Calculated properties

## ordered Sn0.5Ge0.5Se, atomically thin sheet
PBE results
remark: doubtful
ionisation energy: 4.74 eV

## MoSeTe, sheet, +3% uniaxial strain along a shortest lattice vector
PBE results
remark: doubtful
ionisation energy: 4.83 eV